Computed values

Q: What does WC give for the (10-10) surface of MgPb2Se3 in P-3m1 (10.8 Å film)?
A: The ionization potential is 4.39 eV.

Task: estimate the DFT (PBEsol) result for the (110) surface of Fr2Te3 in Cmc21 (13.9 Å film).
Answer: ionization potential 4.00 eV

Task: estimate the optB88-vdW result for the (110) surface plane of strontium hexafluorotitanate (SrTiF6) in Fm-3m (9.1 Å film).
Answer: ionization potential 8.08 eV

Q: What does HSE06+D3 give for an isolated sheet of ordered ScOCl0.5Br0.5 in Pmm2 (3 layers) (remark: doubtful)?
A: The ionization potential is 8.23 eV.